Calculated properties

Cu2RuGa (P4/mmm); DFT-r2SCAN; real part of the dielectric function at 633 nm -0.35; imaginary relative permittivity (2nk) at 633 nm 24
V4W3Mo4 (C2/m); DFT-r2SCAN; real part of the dielectric function at 633 nm -1.3; imaginary relative permittivity (2nk) at 633 nm 26